| Crystal | System | Functional | Remark | Result |
|---|---|---|---|---|
| diffusion of C along the Ir(111)–TaN(0001) coincidence boundary, with N-terminated WC-type TaN | domain-matched at 16:13 surface unit cells, 13.9° twist, TaN carrying strains of 2.7% and 2.7% | RPBE | the same calculation in r2SCAN missed its lab check; an idealized interface | energy of the substitutional C above the most stable state of C there 0.00 eV; energy of the interstitial C above the most stable state of C there 0.48 eV |
| C diffusion along the coincidence-site-lattice interface between Rh(111) and Ti(0001) | near-coincidence match 16:13, rotated through 13.9°, Ti layer strained in plane by 1.6% and 1.6% | RPBE | the same calculation in r2SCAN missed its lab check; an idealized interface; metastable, as the host can rebuild around the defect | energy of the substitutional C above the most stable state of C there 1.34 eV |
| C diffusion in Mo (bulk) | - | r2SCAN+rVV10 | the same calculation in r2SCAN missed its lab check | energy of the substitutional C above the most stable state of C there 1.46 eV; energy of the interstitial C above the most stable state of C there 0.00 eV |
| C diffusing along the (101̄1)[12̄10] STGB of hcp Ru | - | RPBE | the same calculation in r2SCAN missed its lab check | energy of the substitutional C above the most stable state of C there 1.39 eV; energy of the interstitial C above the most stable state of C there 0.00 eV |